compound & symmetry & method & avg. Bader charge (Na) [e] & avg. Bader charge (Ba) [e] & avg. Bader charge (In) [e] & avg. Bader charge (Te) [e] \\
\hline
NaBaInTe3 & P21/m & r2SCAN+rVV10 & 0.85 & 1.42 & 0.78 & -1.02 \\